DFT results

Calculations on an O atom (bonded to 2 Ga and 2 Zn; 2.65 Å from the defect) at interstitial H (charge -1; as H on metal; nearest metals Zn at 1.7 Å, Zn at 1.8 Å, Zn at 1.9 Å, Ga at 3.1 Å and Ga at 3.5 Å) in amorphous Ga-Zn-O with Ga:Zn = 2:1 with HSE06 on r2SCAN geometries (remark: such values missed their lab check; a learned potential made the glass; usually not the lowest form at this charge; includes a lasting rearrangement of the glass) yield a C_Q (e²qQ/h) of ¹⁷O of -3.76 MHz.
With ωB97M-V//ωB97X-D3(BJ), we obtain for the gas-phase dissociation SbH2(vinyl)⁻ → SbH(vinyl)⁻ + H (remark: not checked against measurements; the ion is at best metastable) a 0 K dissociation energy of 0.89 eV.
Calculations on rutile TiO$_2$ ((111) film at -2% biaxial strain, space group C2/m) with DD-PBE0 on r2SCAN+rVV10 geometries (remark: not checked against measurements) yield a calculated energy gap of 3.0 eV.
Calculations on an isolated neutral P–V atom pair (lowest electronic state found, positive if the V end is positive) with scalar-relativistic r2SCAN yield an electric dipole moment μ(r = 0.15 Å) of -0.37 D, an electric dipole moment μ(r = 0.2 Å) of -0.13 D, an electric dipole moment μ(r = 0.25 Å) of -1.20 D, an electric dipole moment μ(r = 0.3 Å) of 0.97 D, an electric dipole moment μ(r = 0.35 Å) of 7.20 D and an electric dipole moment μ(r = 0.4 Å) of 7.05 D.
When Ru (hcp, P63/mmc) is measured, the work function is 4.7 eV. With optB88-vdW//rev-vdW-DF2, we obtain for the (10-15) surface of Ru (P63/mmc) (outer planes as cut: Ru/Ru/Ru/Ru at depths of 0.0/0.1/0.8/0.9 Å) (remark: not checked against measurements) an E$_{vac}$ − E$_F$ of 4.9 eV.
Calculations on one Mo atom on suspended graphene containing a single C vacancy with RPBE on r2SCAN+rVV10 geometries (remark: the same calculation in r2SCAN+rVV10 missed its lab check) yield an adsorption energy at the most stable site, relative to the isolated atom (positive = bound) of 6.66 eV, a saddle-point energy for passing through, measured from the free-atom limit of -2.41 eV, an energy at the most stable site relative to an adatom on the pristine sheet of -6.84 eV and a transition-state energy of through-layer migration, adatom on the pristine layer as reference of -2.58 eV.
With PBE0-D3(BJ)//ωB97X-D3(BJ), we obtain for gaseous Fe(C4H6) (name: (butadiene)iron) (remark: not checked against measurements) a vertical ionisation energy (VIE) of 6.88 eV, a first adiabatic ionization energy of 6.49 eV and a vertical electron affinity (VEA) of 0.39 eV.
Calculations on one Sc atom on free-standing graphene with a trivacancy (where it lands) with r2SCAN+rVV10 yield a Sc Bader charge of 1.77 e and a nearest-neighbor Sc–C distance of 2.10 Å.
Calculations on an O atom (bonded to 2 In and 1 Ga; 2.97 Å from the defect) at an O vacancy holding two H (charge +2; as one H on metal and a hydroxyl; the missing O was bonded to 2 In and 1 Ga; nearest metals Ga at 1.8 Å, In at 2.1 Å, In at 3.0 Å, Ga at 3.7 Å and Ga at 3.7 Å) in a-InGaZnO$_4$ with LAK on r2SCAN geometries (remark: such values missed their lab check; a learned potential made the glass) yield a C_Q (e²qQ/h) of ¹⁷O of 4.79 MHz.
Calculations on D019 Al3Y(0001) roughened by a half-monolayer strip of its own atoms between two straight steps (steps about 10.9 Å apart, 137 Å² surface cell) with PBEsol + Boltzmann transport (remark: the same calculation in r2SCAN missed its lab check on pure metals) yield a drift-momentum loss fraction 1 − p on electron scattering (specular = 0) of 0.622, a surface-scattering contribution to the resistivity–thickness product per surface, thick-film limit, averaged over current directions of 37.93 μΩ cm nm, a surface-scattering resistivity × thickness per surface of a thick film, for transport along the steps in the [11$\bar{2}$0] direction of 35.57 μΩ cm nm and a Δρ·d per surface (thick-film limit, current along [1$\bar{1}$00], across the steps) of 40.23 μΩ cm nm.
With GGA-PBEsol, we obtain for Ge-doped polar orthorhombic (Pca2_1) ZrO$_2$ with Ge on 3.12% of the cation sites and uncompensated vacancies on 3.12% of the O sites (stress-free, one quasi-random Zr31GeO62 cell, single domain, axis 1 the long one and 3 along the polarization as counted from fluorite) (remark: not checked against measurements) a piezoelectric coefficient d$_{33}$ of -2.8 pm/V, a piezoelectric coefficient d$_{31}$ of -2.0 pm/V, a piezoelectric coefficient d$_{32}$ of -4.1 pm/V, a piezoelectric coefficient d$_{15}$ of -2.9 pm/V, a piezoelectric coefficient d$_{24}$ of 9.8 pm/V and a d33,f (clamped film, along c) of -4.84 pm/V.
Calculations on a single Rh adatom on bare NiAl(110) with rev-vdW-DF2 (remark: the same calculation in r2SCAN+rVV10 missed its lab check on metal adatoms) yield an atomic adsorption energy with respect to the isolated atom (negative means binding) of -4.983 eV.